DFT results

Si₃H₈(ads) → SiH₃SiH₂SiH₂(ads) + H(ads) on TaSi₂(101̄2) (Si termination, I precoverage 6.5 nm⁻²) (1.53 nm² cell) was studied in harmonic transition-state theory on RPBE//rev-vdW-DF2 (remark: the surface itself rearranges; an adsorbed state may be short-lived; the search may have missed a lower arrangement of the layer; the barrier may be far too high, as the top wasn't joined to the reactant; no saddle, as the path falls straight to the products; further bonds break past the saddle), where its log10 kb (s⁻¹ per site, unit coverages) at 300 °C equals 4.8.
Within harmonic transition-state theory on rev-vdW-DF2, the reaction Mo(C6H6)* → Mo* + C6H6* on Mo(321) precovered with 16.2 O per nm² (1.11 nm² cell) (remark: this method missed its lab check on clean surfaces' barriers; the surface itself rearranges; the layer rearranges into a higher form than its reference, and a lower one may exist; a lower path may have been missed; only an estimate, as no saddle converged) is found to have a log10 kb (s⁻¹ per site, unit coverages) at 300 °C of 12.9.
Within harmonic transition-state theory on optB88-vdW//rev-vdW-DF2, the reaction Ru(CH3NC(CH3)NCH2)(Me-amd)(CO)2* → Ru(Me-amd)(CO)2* + CH3NC(CH3)NCH2* on Ru(0001) (Me-amd: N,N'-dimethylacetamidinate) (remark: the same calculation in rev-vdW-DF2 missed its lab check on barriers; a ligand is bound by another atom than usual; the barrier may be far too high, as the path may not begin at the reactant's lowest pose; no saddle, as the path falls straight to the products) is found to have a log10 kb (s⁻¹ per site, unit coverages) at 300 °C of 4.2.
the reaction Ir(MeCp)(cod)* → Ir(cyclo[CCH2CH2CHCHCH2CH2CH])(MeCp)* + H* on Ir(100) (cod: 1,5-cyclooctadiene) was studied in harmonic transition-state theory on optB88-vdW//rev-vdW-DF2 (remark: the same calculation in rev-vdW-DF2 missed its lab check on barriers; an adsorbate's ring lies on the surface, and has nearly left its metal), where its log10 kb (s⁻¹ per site, unit coverages) at 300 °C equals -18.9.
the reaction Al(CH3)3* → Al(CH3)2* + CH3* on Al/Sc-terminated Al3Sc(111) precovered with 2.5 Me-amd per nm² (2.03 nm² cell, Me-amd: N,N'-dimethylacetamidinate) was studied in harmonic transition-state theory on RPBE//rev-vdW-DF2 (remark: the barrier may be too high, as the path starts above the reactants' lowest state; the surface itself rearranges; the layer rearranges into a higher form than its reference, and a lower one may exist), where its log10 kb (s⁻¹ per site, unit coverages) at 300 °C equals 13.1 and its log10 of the reactive sticking probability at 300 °C, assuming no blocking by the layer equals -16.5.
the reaction NiCp(NO)* → Ni(cyclo[CCHCHCHCH])(NO)* + H* on Ni-terminated δ-Ni2Si(100) (axes b < a < c) precovered with 15.3 Si per nm² (1.05 nm² cell) was studied in harmonic transition-state theory on r²SCAN+rVV10//rev-vdW-DF2 (remark: the same calculation in rev-vdW-DF2 missed its lab check on clean surfaces' barriers; the surface itself rearranges; an adsorbed state may be short-lived; a lower path, on which other bonds change too, may exist), where its log10 kb (s⁻¹ per site, unit coverages) at 300 °C equals -8.6.
Within harmonic transition-state theory on RPBE//rev-vdW-DF2, the elementary step CCN* → CN* + C* on NiSi(111) with mixed Ni/Si termination (remark: the surface itself rearranges) is found to have a log10 kb (s⁻¹ per site, unit coverages) at 300 °C of 2.4.
the reaction hfac* → CF3CCHC(CF3)O* + O* on Al/Cu-terminated θ-CuAl2(101) (hfac: hexafluoroacetylacetonate) was studied in harmonic transition-state theory on optB88-vdW//rev-vdW-DF2 (remark: the same calculation in rev-vdW-DF2 missed its lab check on barriers; further bonds break past the saddle), where its log10 kb (s⁻¹ per site, unit coverages) at 300 °C equals -4.3.
CH₂F₂* dissociation to CHF₂* + H* at the (100) surface of rhodium was studied in harmonic transition-state theory on RPBE//rev-vdW-DF2, where its log10 kb (s⁻¹ per site, unit coverages) at 300 °C equals 6.3 and its log10 of the reactive sticking coefficient at 300 °C equals -9.8.
the reaction Ti(cyclo[CCHCHCHCH])(Cp)* → Ti(Cp)* + cyclo[CCHCHCHCH]* on Si/Ti-terminated Ti5Si3(0001) was studied in harmonic transition-state theory on RPBE//rev-vdW-DF2 (remark: the program warned about an electronic state; the path may rise further; only an estimate, as no saddle converged), where its log10 kb (s⁻¹ per site, unit coverages) at 300 °C equals 3.2.
Within harmonic transition-state theory on RPBE//rev-vdW-DF2, the formation of Al(CH₃)₂* and H* from AlH(CH₃)₂* on the Al/Ir-terminated IrAl(110) slab with CH₃ preadsorbed at a surface density of 7.8 nm⁻² (1.02 nm² cell) (remark: an adsorbed state may be short-lived; the surface itself rearranges; the layer rearranges into a higher form than its reference, and a lower one may exist) is found to have a log10 kb (s⁻¹ per site, unit coverages) at 300 °C of -0.1.
Within harmonic transition-state theory on r²SCAN+rVV10//rev-vdW-DF2, NH₃* + F* → NH₂* + HF* on Si-terminated Mo₅Si₃(110) (remark: the same calculation in rev-vdW-DF2 missed its lab check on barriers) is found to have a log10 kb (s⁻¹ per site, unit coverages) at 300 °C of 7.3.